{"compound": "AgCrS₂", "space_group": "R3m, No. 160", "method": "revPBE", "magnetic moment [μB per atom]": 0.75}
{"compound": "Cu₂CoAl", "space_group": "P3m1, No. 156", "method": "DFT (PBEsol)", "remark": "doubtful", "magnetic moment [μB per atom]": 0.25}